Pb2CdS3 [No. 164], neutral V(Pb), 24-atom cell, chemical potentials of the pure elements / GGA-PBEsol / defect formation energy 2.27 eV
GeBiTe3 [P-1], neutral Te vacancy (6-fold site), 30-atom cell, from the pure elements / SevenNet-0 (machine-learned potential) (remark: doubtful: it includes the strain energy of another functional's geometry) / defect formation energy 0.64 eV
ScHf2NbO8 [No. 82], neutral Sc(Hf) (8-fold site), 24-atom cell, chemical potentials of the pure elements / BEEF-vdW (remark: doubtful: it includes the strain energy of another functional's geometry) / defect formation energy 2.68 eV
Mn2Ga2S5 [No. 164], neutral H(i), 36-atom cell, chemical potentials of the pure elements / HSE06 (remark: not the ground state; doubtful: it includes the strain energy of another functional's geometry) / defect formation energy 1.80 eV
RuCu3Al4 [No. 123], neutral V(Cu) (site 2 of 3), 32-atom cell, chemical potentials of the pure elements / vdW-DF-cx (remark: doubtful: it includes the strain energy of another functional's geometry) / defect formation energy 0.41 eV
Hf2PdAg3 [No. 99], neutral Ag(Hf) (next to 9 Ag and 1 Pd), 24-atom cell, chemical potentials of the pure elements / optB88-vdW (remark: doubtful: it includes the strain energy of another functional's geometry) / defect formation energy 0.44 eV
In4Ga2PAs5 [No. 25], neutral V(As) (site 5 of 5), 24-atom cell, chemical potentials of the pure elements / PET-OMat-S (machine-learned potential) / defect formation energy 2.18 eV
MgAuCu2 [No. 123], neutral V(Cu), 32-atom cell, chemical potentials of the pure elements / PET-MAD-S 1.6 (machine-learned potential) / defect formation energy 0.51 eV
Ca5Ag [No. 12], neutral V(Ca) (10-fold site), 36-atom simulation cell, Ag-rich chemical potentials / GGA-PBEsol / defect formation energy 0.99 eV
WAlN2 [No. 156], neutral N(i), 32-atom cell, chemical potentials of the pure elements / PET-OMat-S (machine-learned potential) / defect formation energy 0.62 eV
CrFeRh14 [No. 123], neutral Fe(Rh) (site 2 of 5), 32-atom cell, chemical potentials of the pure elements / GGA-PBEsol / defect formation energy -0.25 eV
copper(II) hexafluorosilicate [No. 2], neutral V(F) (site 1 of 3), 32-atom cell, chemical potentials of the pure elements / r²SCAN+D4 (remark: doubtful) / defect formation energy 3.63 eV